Relaxed structures from a DFT study of these cases:
- HfCl4 adsorbed on Cu(100), with half a layer of Cl in fourfold hollows (c(2×2))
- the reaction HfCl4 → HfCl4 (which only trades Cl with the surface, and is left with no bond to it) on Cu(100), with half a layer of Cl in fourfold hollows (c(2×2))

They can include metastable forms and reference structures, such as a clean host or a free molecule. Learned potentials proposed many of the starting structures, and made any amorphous part.

A slab (Cl12Cu64Hf), relaxed in r2SCAN+rVV10 with the first 32 atoms held:
77
Lattice="10.07 0 0 0 10.07 0 0 0 25" pbc="T T F"
Cu 1.259 1.259 6
Cu 3.776 1.259 6
Cu 6.294 1.259 6
Cu 8.811 1.259 6
Cu 1.259 3.776 6
Cu 3.776 3.776 6
Cu 6.294 3.776 6
Cu 8.811 3.776 6
Cu 1.259 6.294 6
Cu 3.776 6.294 6
Cu 6.294 6.294 6
Cu 8.811 6.294 6
Cu 1.259 8.811 6
Cu 3.776 8.811 6
Cu 6.294 8.811 6
Cu 8.811 8.811 6
Cu 0 0 7.78
Cu 2.518 0 7.78
Cu 5.035 0 7.78
Cu 7.552 0 7.78
Cu 0 2.518 7.78
Cu 2.518 2.518 7.78
Cu 5.035 2.518 7.78
Cu 7.552 2.518 7.78
Cu 0 5.035 7.78
Cu 2.518 5.035 7.78
Cu 5.035 5.035 7.78
Cu 7.552 5.035 7.78
Cu 0 7.552 7.78
Cu 2.518 7.552 7.78
Cu 5.035 7.552 7.78
Cu 7.552 7.552 7.78
Cu 1.259 1.259 9.576
Cu 3.778 1.256 9.567
Cu 6.295 1.258 9.578
Cu 8.81 1.258 9.568
Cu 1.259 3.778 9.568
Cu 3.776 3.774 9.576
Cu 6.295 3.777 9.568
Cu 8.814 3.777 9.577
Cu 1.258 6.294 9.578
Cu 3.777 6.293 9.569
Cu 6.294 6.294 9.581
Cu 8.812 6.295 9.571
Cu 1.258 8.811 9.567
Cu 3.776 8.81 9.576
Cu 6.294 8.812 9.57
Cu 8.809 8.812 9.579
Cu 0.003 0.002 11.356
Cu 2.517 0.002 11.358
Cu 7.551 0.001 11.369
Cu 0.003 2.516 11.357
Cu 2.519 2.515 11.356
Cu 5.035 2.517 11.357
Cu 7.552 2.518 11.356
Cu 0.003 5.037 11.362
Cu 2.52 5.032 11.36
Cu 5.037 5.033 11.356
Cu 7.556 5.035 11.359
Cu 2.514 7.549 11.356
Cu 5.033 7.552 11.361
Cu 7.55 7.555 11.363
Cu 10.069 7.554 11.361
Cu 5.034 10.069 11.362
Cl 1.262 1.266 13.011
Cl 6.292 1.26 13.009
Cl 3.783 3.779 13.003
Cl 8.805 3.763 12.998
Cl 1.265 6.285 13.009
Cl 6.305 6.309 13.028
Cl 3.758 8.806 13.002
Cl 8.826 8.82 13.006
Cl 8.835 6.144 15.663
Cl 6.136 8.831 15.668
Cl 5.157 5.146 16.182
Hf 6.771 6.769 16.482
Cl 7.023 7.021 18.751

A slab (Cl12Cu64Hf), relaxed in r2SCAN+rVV10 with the first 32 atoms held:
77
Lattice="10.07 0 0 0 10.07 0 0 0 25" pbc="T T F"
Cu 1.259 1.259 6
Cu 3.776 1.259 6
Cu 6.294 1.259 6
Cu 8.811 1.259 6
Cu 1.259 3.776 6
Cu 3.776 3.776 6
Cu 6.294 3.776 6
Cu 8.811 3.776 6
Cu 1.259 6.294 6
Cu 3.776 6.294 6
Cu 6.294 6.294 6
Cu 8.811 6.294 6
Cu 1.259 8.811 6
Cu 3.776 8.811 6
Cu 6.294 8.811 6
Cu 8.811 8.811 6
Cu 0 0 7.78
Cu 2.518 0 7.78
Cu 5.035 0 7.78
Cu 7.552 0 7.78
Cu 0 2.518 7.78
Cu 2.518 2.518 7.78
Cu 5.035 2.518 7.78
Cu 7.552 2.518 7.78
Cu 0 5.035 7.78
Cu 2.518 5.035 7.78
Cu 5.035 5.035 7.78
Cu 7.552 5.035 7.78
Cu 0 7.552 7.78
Cu 2.518 7.552 7.78
Cu 5.035 7.552 7.78
Cu 7.552 7.552 7.78
Cu 1.259 1.259 9.58
Cu 3.776 1.259 9.572
Cu 6.294 1.26 9.578
Cu 8.812 1.259 9.57
Cu 1.259 3.775 9.57
Cu 3.776 3.776 9.58
Cu 6.293 3.776 9.571
Cu 8.811 3.776 9.58
Cu 1.258 6.293 9.578
Cu 3.776 6.294 9.571
Cu 6.295 6.293 9.578
Cu 8.812 6.294 9.571
Cu 1.259 8.811 9.572
Cu 3.776 8.811 9.584
Cu 6.293 8.811 9.571
Cu 8.812 8.811 9.58
Cu 0 -0.001 11.366
Cu 2.515 0.002 11.365
Cu 5.036 0.002 11.363
Cu -0.001 2.518 11.362
Cu 2.518 2.517 11.367
Cu 5.035 2.517 11.366
Cu 7.553 2.518 11.362
Cu -0.001 5.034 11.362
Cu 2.519 5.034 11.361
Cu 5.035 5.035 11.363
Cu 7.552 5.036 11.364
Cu 0 7.553 11.366
Cu 2.516 7.552 11.363
Cu 5.036 7.552 11.362
Cu 7.553 7.553 11.363
Cu 7.554 10.069 11.361
Cl 1.247 1.27 13.011
Cl 6.309 1.254 13.007
Cl 3.782 3.78 13.013
Cl 8.806 3.782 13.015
Cl 1.263 6.278 13.007
Cl 6.29 6.297 13.01
Cl 3.761 8.826 13.031
Cl 8.808 8.805 13.013
Cl 3.92 1.289 15.68
Cl 1.228 8.666 15.681
Cl 4.908 7.681 16.183
Hf 3.291 9.297 16.5
Cl 3.046 9.542 18.769

A slab (Cl12Cu64Hf), relaxed in r2SCAN+rVV10 with the first 32 atoms held:
77
Lattice="10.07 0 0 0 10.07 0 0 0 25" pbc="T T F"
Cu 1.259 1.259 6
Cu 3.776 1.259 6
Cu 6.294 1.259 6
Cu 8.811 1.259 6
Cu 1.259 3.776 6
Cu 3.776 3.776 6
Cu 6.294 3.776 6
Cu 8.811 3.776 6
Cu 1.259 6.294 6
Cu 3.776 6.294 6
Cu 6.294 6.294 6
Cu 8.811 6.294 6
Cu 1.259 8.811 6
Cu 3.776 8.811 6
Cu 6.294 8.811 6
Cu 8.811 8.811 6
Cu 0 0 7.78
Cu 2.518 0 7.78
Cu 5.035 0 7.78
Cu 7.552 0 7.78
Cu 0 2.518 7.78
Cu 2.518 2.518 7.78
Cu 5.035 2.518 7.78
Cu 7.552 2.518 7.78
Cu 0 5.035 7.78
Cu 2.518 5.035 7.78
Cu 5.035 5.035 7.78
Cu 7.552 5.035 7.78
Cu 0 7.552 7.78
Cu 2.518 7.552 7.78
Cu 5.035 7.552 7.78
Cu 7.552 7.552 7.78
Cu 1.26 1.261 9.575
Cu 3.777 1.257 9.566
Cu 6.294 1.258 9.577
Cu 8.81 1.26 9.567
Cu 1.258 3.778 9.569
Cu 3.776 3.774 9.576
Cu 6.295 3.775 9.567
Cu 8.813 3.776 9.578
Cu 1.259 6.293 9.578
Cu 3.775 6.293 9.567
Cu 6.294 6.293 9.574
Cu 8.813 6.293 9.568
Cu 1.26 8.811 9.566
Cu 3.775 8.809 9.576
Cu 6.292 8.813 9.566
Cu 8.81 8.812 9.576
Cu 0.004 0.004 11.35
Cu 5.035 5.033 11.349
Cu 2.517 0.001 11.358
Cu 5.034 -0.001 11.357
Cu 7.551 0.001 11.361
Cu 0.002 2.518 11.358
Cu 2.517 2.514 11.355
Cu 5.034 2.517 11.356
Cu 7.552 2.518 11.358
Cu 0.003 5.038 11.361
Cu 2.519 5.032 11.359
Cu 7.555 5.034 11.355
Cu 2.515 7.55 11.358
Cu 0 7.555 11.354
Cu 5.032 7.551 11.355
Cu 7.549 7.552 11.351
Cl 1.254 1.261 13.012
Cl 6.293 1.257 13.01
Cl 3.778 3.779 13.007
Cl 8.806 3.778 13.007
Cl 1.261 6.292 13.012
Cl 6.291 6.295 12.998
Cl 3.771 8.814 13.009
Cl 8.816 8.811 12.997
Cl 8.71 6.409 15.825
Cl 5.075 7.403 16.264
Cl 7.753 10.044 16.277
Hf 7.252 7.871 16.849
Cl 7.472 7.647 19.126

A slab (Cl12Cu64Hf), relaxed in r2SCAN+rVV10 with the first 32 atoms held:
77
Lattice="10.07 0 0 0 10.07 0 0 0 25" pbc="T T F"
Cu 1.259 1.259 6
Cu 3.776 1.259 6
Cu 6.294 1.259 6
Cu 8.811 1.259 6
Cu 1.259 3.776 6
Cu 3.776 3.776 6
Cu 6.294 3.776 6
Cu 8.811 3.776 6
Cu 1.259 6.294 6
Cu 3.776 6.294 6
Cu 6.294 6.294 6
Cu 8.811 6.294 6
Cu 1.259 8.811 6
Cu 3.776 8.811 6
Cu 6.294 8.811 6
Cu 8.811 8.811 6
Cu 0 0 7.78
Cu 2.518 0 7.78
Cu 5.035 0 7.78
Cu 7.552 0 7.78
Cu 0 2.518 7.78
Cu 2.518 2.518 7.78
Cu 5.035 2.518 7.78
Cu 7.552 2.518 7.78
Cu 0 5.035 7.78
Cu 2.518 5.035 7.78
Cu 5.035 5.035 7.78
Cu 7.552 5.035 7.78
Cu 0 7.552 7.78
Cu 2.518 7.552 7.78
Cu 5.035 7.552 7.78
Cu 7.552 7.552 7.78
Cu 1.259 1.259 9.58
Cu 3.776 1.259 9.571
Cu 6.293 1.259 9.581
Cu 8.81 1.258 9.571
Cu 1.26 3.776 9.571
Cu 3.775 3.776 9.58
Cu 6.292 3.776 9.572
Cu 8.812 3.774 9.578
Cu 1.26 6.294 9.579
Cu 3.775 6.294 9.573
Cu 6.293 6.294 9.583
Cu 8.81 6.293 9.569
Cu 1.259 8.811 9.57
Cu 3.775 8.812 9.58
Cu 6.293 8.811 9.572
Cu 8.811 8.813 9.577
Cu 0 -0.001 11.361
Cu 2.517 0.001 11.363
Cu 5.037 0.002 11.366
Cu 7.551 0 11.364
Cu 0.001 2.517 11.362
Cu 2.518 2.518 11.364
Cu 5.037 2.515 11.367
Cu 7.553 2.517 11.365
Cu 0 5.035 11.359
Cu 2.518 5.035 11.367
Cu 5.032 5.032 11.365
Cu 7.553 5.033 11.362
Cu 0 7.552 11.358
Cu 2.519 7.554 11.367
Cu 5.033 7.554 11.364
Cu 7.552 7.555 11.361
Cl 1.257 1.259 13.015
Cl 6.305 1.26 13.021
Cl 3.78 3.763 13.014
Cl 8.821 3.78 13.006
Cl 1.251 6.295 13.005
Cl 6.276 6.293 13.028
Cl 3.781 8.826 13.012
Cl 8.82 8.807 13.005
Cl 3.577 6.292 15.635
Cl 6.853 4.382 15.966
Cl 6.823 8.252 15.952
Hf 5.707 6.31 16.511
Cl 5.474 6.317 18.795

A slab (Cl12Cu64Hf), relaxed in r2SCAN+rVV10 with the first 32 atoms held:
77
Lattice="10.07 0 0 0 10.07 0 0 0 25" pbc="T T F"
Cu 1.259 1.259 6
Cu 3.776 1.259 6
Cu 6.294 1.259 6
Cu 8.811 1.259 6
Cu 1.259 3.776 6
Cu 3.776 3.776 6
Cu 6.294 3.776 6
Cu 8.811 3.776 6
Cu 1.259 6.294 6
Cu 3.776 6.294 6
Cu 6.294 6.294 6
Cu 8.811 6.294 6
Cu 1.259 8.811 6
Cu 3.776 8.811 6
Cu 6.294 8.811 6
Cu 8.811 8.811 6
Cu 0 0 7.78
Cu 2.518 0 7.78
Cu 5.035 0 7.78
Cu 7.552 0 7.78
Cu 0 2.518 7.78
Cu 2.518 2.518 7.78
Cu 5.035 2.518 7.78
Cu 7.552 2.518 7.78
Cu 0 5.035 7.78
Cu 2.518 5.035 7.78
Cu 5.035 5.035 7.78
Cu 7.552 5.035 7.78
Cu 0 7.552 7.78
Cu 2.518 7.552 7.78
Cu 5.035 7.552 7.78
Cu 7.552 7.552 7.78
Cu 1.259 1.259 9.58
Cu 3.777 1.259 9.571
Cu 6.294 1.259 9.579
Cu 8.811 1.259 9.57
Cu 1.258 3.777 9.571
Cu 3.775 3.775 9.578
Cu 6.294 3.777 9.571
Cu 8.812 3.777 9.579
Cu 1.258 6.294 9.58
Cu 3.777 6.293 9.571
Cu 6.294 6.294 9.584
Cu 8.811 6.294 9.573
Cu 1.258 8.811 9.57
Cu 3.776 8.812 9.578
Cu 6.294 8.811 9.572
Cu 8.812 8.811 9.58
Cu 0.001 0.001 11.362
Cu 2.517 0.001 11.362
Cu 5.035 0 11.364
Cu 7.552 0 11.365
Cu 0 2.518 11.362
Cu 2.518 2.518 11.363
Cu 5.036 2.517 11.362
Cu 7.551 2.517 11.361
Cu 0 5.035 11.367
Cu 2.518 5.035 11.363
Cu 5.035 5.034 11.362
Cu 7.554 5.035 11.364
Cu 0 7.551 11.367
Cu 2.516 7.551 11.361
Cu 5.034 7.554 11.363
Cu 7.555 7.555 11.366
Cl 1.263 1.264 13.014
Cl 6.289 1.261 13.012
Cl 3.781 3.778 13.01
Cl 8.806 3.762 13.007
Cl 1.264 6.287 13.013
Cl 6.306 6.309 13.028
Cl 3.761 8.807 13.007
Cl 8.823 8.822 13.013
Cl 8.845 6.163 15.674
Cl 6.148 8.842 15.695
Cl 5.176 5.167 16.194
Hf 6.79 6.785 16.516
Cl 7.051 7.023 18.786

A slab (Cl8Cu64), relaxed in r2SCAN+rVV10 with the first 32 atoms held:
72
Lattice="10.07 0 0 0 10.07 0 0 0 30" pbc="T T F"
Cu 1.259 1.259 6
Cu 3.776 1.259 6
Cu 6.294 1.259 6
Cu 8.811 1.259 6
Cu 1.259 3.776 6
Cu 3.776 3.776 6
Cu 6.294 3.776 6
Cu 8.811 3.776 6
Cu 1.259 6.294 6
Cu 3.776 6.294 6
Cu 6.294 6.294 6
Cu 8.811 6.294 6
Cu 1.259 8.811 6
Cu 3.776 8.811 6
Cu 6.294 8.811 6
Cu 8.811 8.811 6
Cu 0 0 7.78
Cu 2.518 0 7.78
Cu 5.035 0 7.78
Cu 7.552 0 7.78
Cu 0 2.518 7.78
Cu 2.518 2.518 7.78
Cu 5.035 2.518 7.78
Cu 7.552 2.518 7.78
Cu 0 5.035 7.78
Cu 2.518 5.035 7.78
Cu 5.035 5.035 7.78
Cu 7.552 5.035 7.78
Cu 0 7.552 7.78
Cu 2.518 7.552 7.78
Cu 5.035 7.552 7.78
Cu 7.552 7.552 7.78
Cu 1.259 1.259 9.579
Cu 3.777 1.258 9.57
Cu 6.295 1.259 9.58
Cu 8.811 1.258 9.571
Cu 1.259 3.777 9.571
Cu 3.776 3.776 9.58
Cu 6.294 3.776 9.571
Cu 8.812 3.776 9.58
Cu 1.258 6.294 9.58
Cu 3.776 6.294 9.572
Cu 6.293 6.294 9.58
Cu 8.811 6.293 9.572
Cu 1.259 8.811 9.57
Cu 3.776 8.811 9.58
Cu 6.293 8.812 9.571
Cu 8.81 8.811 9.58
Cu 0.002 0 11.362
Cu 2.519 0 11.364
Cu 5.035 0 11.364
Cu 7.553 0 11.366
Cu 0 2.517 11.363
Cu 2.518 2.516 11.362
Cu 5.034 2.517 11.363
Cu 7.553 2.517 11.362
Cu 0.001 5.034 11.364
Cu 2.519 5.034 11.364
Cu 5.036 5.035 11.363
Cu 7.554 5.034 11.364
Cu 2.515 7.553 11.365
Cu 5.032 7.553 11.365
Cu 7.549 7.553 11.364
Cu 10.068 7.553 11.363
Cl 1.258 1.26 13.018
Cl 6.296 1.255 13.018
Cl 3.779 3.773 13.017
Cl 8.806 3.777 13.019
Cl 1.258 6.287 13.018
Cl 6.294 6.295 13.018
Cl 3.772 8.81 13.012
Cl 8.816 8.809 13.017

A slab (Cl12Cu64Hf), relaxed in r2SCAN+rVV10 with the first 32 atoms held:
77
Lattice="10.07 0 0 0 10.07 0 0 0 30" pbc="T T F"
Cu 1.259 1.259 6
Cu 3.776 1.259 6
Cu 6.294 1.259 6
Cu 8.811 1.259 6
Cu 1.259 3.776 6
Cu 3.776 3.776 6
Cu 6.294 3.776 6
Cu 8.811 3.776 6
Cu 1.259 6.294 6
Cu 3.776 6.294 6
Cu 6.294 6.294 6
Cu 8.811 6.294 6
Cu 1.259 8.811 6
Cu 3.776 8.811 6
Cu 6.294 8.811 6
Cu 8.811 8.811 6
Cu 0 0 7.78
Cu 2.518 0 7.78
Cu 5.035 0 7.78
Cu 7.552 0 7.78
Cu 0 2.518 7.78
Cu 2.518 2.518 7.78
Cu 5.035 2.518 7.78
Cu 7.552 2.518 7.78
Cu 0 5.035 7.78
Cu 2.518 5.035 7.78
Cu 5.035 5.035 7.78
Cu 7.552 5.035 7.78
Cu 0 7.552 7.78
Cu 2.518 7.552 7.78
Cu 5.035 7.552 7.78
Cu 7.552 7.552 7.78
Cu 1.259 1.259 9.583
Cu 3.777 1.259 9.572
Cu 6.293 1.259 9.58
Cu 8.812 1.259 9.571
Cu 1.259 3.777 9.573
Cu 3.777 3.776 9.58
Cu 6.293 3.776 9.571
Cu 8.812 3.777 9.579
Cu 1.259 6.293 9.58
Cu 3.776 6.293 9.571
Cu 6.294 6.294 9.58
Cu 8.812 6.294 9.571
Cu 1.259 8.812 9.571
Cu 3.777 8.811 9.579
Cu 6.293 8.812 9.571
Cu 8.809 8.81 9.578
Cu -0.001 -0.001 11.361
Cu 2.519 0 11.363
Cu 5.034 0 11.366
Cu 7.553 0.001 11.364
Cu 0 2.519 11.363
Cu 2.52 2.519 11.365
Cu 5.035 2.516 11.367
Cu 7.552 2.517 11.361
Cu 0.001 5.035 11.367
Cu 2.517 5.034 11.368
Cu 5.037 5.035 11.363
Cu 7.552 5.036 11.362
Cu -0.001 7.553 11.363
Cu 2.515 7.552 11.362
Cu 5.035 7.551 11.363
Cu 7.552 7.553 11.364
Cl 1.272 1.273 13.032
Cl 6.299 1.252 13.013
Cl 3.788 3.787 13.013
Cl 8.795 3.772 13.007
Cl 1.253 6.297 13.013
Cl 6.298 6.3 13.016
Cl 3.771 8.797 13.007
Cl 8.816 8.815 13.011
Cl 3.799 1.107 15.674
Cl 1.104 3.797 15.676
Cl 0.121 0.117 16.181
Hf 1.736 1.735 16.494
Cl 1.984 1.983 18.764

A slab (Cl12Cu64Hf), relaxed in r2SCAN+rVV10 with the first 32 atoms held:
77
Lattice="10.07 0 0 0 10.07 0 0 0 27.5" pbc="T T F"
Cu 1.259 1.259 6
Cu 3.776 1.259 6
Cu 6.294 1.259 6
Cu 8.811 1.259 6
Cu 1.259 3.776 6
Cu 3.776 3.776 6
Cu 6.294 3.776 6
Cu 8.811 3.776 6
Cu 1.259 6.294 6
Cu 3.776 6.294 6
Cu 6.294 6.294 6
Cu 8.811 6.294 6
Cu 1.259 8.811 6
Cu 3.776 8.811 6
Cu 6.294 8.811 6
Cu 8.811 8.811 6
Cu 0 0 7.78
Cu 2.518 0 7.78
Cu 5.035 0 7.78
Cu 7.552 0 7.78
Cu 0 2.518 7.78
Cu 2.518 2.518 7.78
Cu 5.035 2.518 7.78
Cu 7.552 2.518 7.78
Cu 0 5.035 7.78
Cu 2.518 5.035 7.78
Cu 5.035 5.035 7.78
Cu 7.552 5.035 7.78
Cu 0 7.552 7.78
Cu 2.518 7.552 7.78
Cu 5.035 7.552 7.78
Cu 7.552 7.552 7.78
Cu 1.258 1.26 9.575
Cu 3.777 1.256 9.567
Cu 6.296 1.259 9.576
Cu 8.811 1.258 9.569
Cu 1.259 3.779 9.568
Cu 3.777 3.776 9.577
Cu 6.295 3.776 9.568
Cu 8.813 3.776 9.578
Cu 1.259 6.294 9.579
Cu 3.775 6.293 9.571
Cu 6.294 6.293 9.576
Cu 8.813 6.294 9.568
Cu 1.259 8.811 9.569
Cu 3.775 8.809 9.582
Cu 6.292 8.812 9.569
Cu 8.81 8.812 9.578
Cu 0.002 0.001 11.359
Cu 2.515 0.002 11.36
Cu 5.035 0.001 11.357
Cu 7.552 -0.001 11.365
Cu 0.002 2.517 11.356
Cu 2.52 2.515 11.352
Cu 5.034 2.517 11.356
Cu 7.552 2.518 11.358
Cu 0.002 5.036 11.358
Cu 2.521 5.031 11.364
Cu 5.037 5.034 11.359
Cu 7.554 5.035 11.356
Cu 2.513 7.549 11.364
Cu 5.035 7.549 11.361
Cu 7.55 7.554 11.357
Cu 10.069 7.556 11.361
Cl 1.262 1.276 13.002
Cl 6.293 1.251 13.006
Cl 3.785 3.77 13.004
Cl 8.804 3.772 13.006
Cl 1.247 6.279 13.008
Cl 6.31 6.3 13.002
Cl 3.763 8.795 13.027
Cl 8.811 8.815 13.008
Cl 3.918 6.254 15.656
Cl 1.261 8.981 15.676
Cl 4.962 9.92 16.175
Hf 3.322 8.324 16.478
Cl 3.079 8.069 18.747
